First-principles data

Ba2Pt in R-3m; Ziman's formula (on r²SCAN's electron-phonon coupling, with PBEsol's spin-orbit correction); relative increase in electron-phonon resistivity with temperature at 300 K in r²SCAN (spin-orbit correction included, if any) 0.338 % per K
NaPtGe2As in I4mm, spin-orbit: if heavy; Ziman's formula (on r²SCAN's electron-phonon coupling, with PBEsol's spin-orbit correction); relative increase in electron-phonon resistivity with temperature at 300 K in r²SCAN (spin-orbit correction included, if any) 0.351 % per K
SrAu$_2$Sb$_2$ in P2$_1$/m, monoclinic; Ziman's formula (on r²SCAN's electron-phonon coupling, with PBEsol's spin-orbit correction); relative increase in electron-phonon resistivity with temperature at 300 K in r²SCAN (spin-orbit correction included, if any) 0.339 % per K
NiPd$_2$Te$_2$ in Ibam, orthorhombic; Ziman's formula (on r²SCAN's electron-phonon coupling, with PBEsol's spin-orbit correction); relative increase in electron-phonon resistivity with temperature at 300 K in r²SCAN (spin-orbit correction included, if any) 0.346 % per K
ZrGeSb in P4/nmm; Ziman's formula (on r²SCAN's electron-phonon coupling, with PBEsol's spin-orbit correction); relative increase in electron-phonon resistivity with temperature at 300 K in r²SCAN (spin-orbit correction included, if any) 0.363 % per K
TaGeSi in P3$_2$12, trigonal; Ziman's formula (on r²SCAN's electron-phonon coupling, with PBEsol's spin-orbit correction); relative increase in electron-phonon resistivity with temperature at 300 K in r²SCAN (spin-orbit correction included, if any) 0.376 % per K
HfZrCN in R3m, rhombohedral; Ziman's formula (on r²SCAN's electron-phonon coupling, with PBEsol's spin-orbit correction); relative increase in electron-phonon resistivity with temperature at 300 K in r²SCAN (spin-orbit correction included, if any) 0.467 % per K
LuCu4Be in R3m; Ziman's formula (on r²SCAN's electron-phonon coupling, with PBEsol's spin-orbit correction); relative increase in electron-phonon resistivity with temperature at 300 K in r²SCAN (spin-orbit correction included, if any) 0.382 % per K